Simulation summary

Q: What does HSE06 on r2SCAN geometries give for an O atom (neighbours Ga at 1.89 Å (which has 4 O), Ga at 1.92 Å (4 O), In at 2.37 Å (6 O), In at 2.38 Å (4 O); 2.63 Å from the defect) at an O vacancy (charge +1; the missing O was bonded to 2 In and 1 Ga; nearest metals In at 2.0 Å, In at 2.1 Å, Ga at 2.3 Å, Ga at 3.5 Å and In at 3.8 Å) in amorphous InGaZnO4 (cooled at 270 K/ps) (remark: not checked against measurements; a learned potential made the glass; this form is never the stable one in HSE06)?
A: The isotropic ¹⁷O hyperfine coupling is -71.0 MHz, the principal ¹⁷O hyperfine value (smallest in size) is -60.6 MHz, the principal ¹⁷O hyperfine value (middle in size) is -60.7 MHz and the principal ¹⁷O hyperfine value (largest in size) is -91.6 MHz.